Computed values

formula; space group; method; result
monoclinic Cs2AcLaTeS3; Pm, No. 6; SCAN+rVV10; m_h* (harmonic average over directions) 0.675 m_e
tetragonal ordered Ca2Sb0.5As0.5; P4/mmm, No. 123; LDA; V/N 28.9 A^3/atom
orthorhombic MgBe3Se3Te; Pmm2, No. 25; PET-OMAD-S (machine-learned potential); "Hill shear modulus 32.82 GPa; aggregate Young's modulus Y (VRH) 83.92 GPa; Voigt-Reuss-Hill Poisson ratio ν_VRH 0.279; polycrystalline longitudinal sound velocity 5.013 km s⁻¹; v_t (polycrystal) 2.777 km s⁻¹; Θ_D (elastic) 337.7 K"
tetragonal Y-Hf-Au compound YHfAu4; P4/mmm, No. 123; WC; density of states N(E) averaged over approximately E_F ± 0.2 eV 0.321 states/eV per atom